Calculated properties

Formula  Space group  Functional  Remark  Magnetization M [μ_B/atom]
SrCu2Al  R-3m, rhombohedral  DFT-r2SCAN  -  0.00
Ir3B  P6_3/mmc, hexagonal  DFT-r2SCAN  -  0.00
Ca2Pd4Zn3  Cmce  DFT-r2SCAN  -  0.00
LiBa3SbO6  R-3c, rhombohedral  DFT-r2SCAN  -  0.00
BeWO4  F-43m, cubic  HSEsol  -  0.00
NaCaSbO4  P4122  DFT-r2SCAN  -  0.00
LiCu2AsS4  I-42m, tetragonal  DFT-HSE06  -  0.00
Ba2CdHfO5  Ima2, orthorhombic  DFT-r2SCAN  -  0.00
RbCaCl3  Pnma, orthorhombic  r2SCAN+rVV10  -  0.00
NiTi4S8  F-43m  DFT-r2SCAN  -  0.00
Ta11Pd  Cmmm, orthorhombic  DFT-r2SCAN  -  0.00
OsInGaAl  Pmn21  r2SCAN+rVV10  -  0.00
Ba4As2Te  Pnma, orthorhombic  r2SCAN+rVV10  -  0.00
YCoSi2  P63/mmc  DFT-r2SCAN  -  0.00
Ga2AlGe3As3O18  P321  r2SCAN+rVV10  -  0.00
CeGe24Si11O72  P2, monoclinic  DFT-r2SCAN  -  0.00
Ba3SrSi2  P21/m  DFT-PBEsol  -  0.00
LaTa2O6  C2/m, monoclinic  DFT-r2SCAN  -  0.00
Ti2ReGa5  P4/mmm, tetragonal  DFT-r2SCAN  -  0.00
tetragonal ZrOS  -  DFT-HSE06  -  0.00
Mg13Cu15Be5  P3m1, trigonal  DFT-PBEsol  -  0.00
Cs2B3C13  Pmm2, orthorhombic  DFT-r2SCAN  -  0.00
LiZr2Bi3  P-4m2  r2SCAN+rVV10  the magnetic order is undecided  0.07
WMo2Ni3Pd3  Pbcm, orthorhombic  DFT-r2SCAN  -  0.00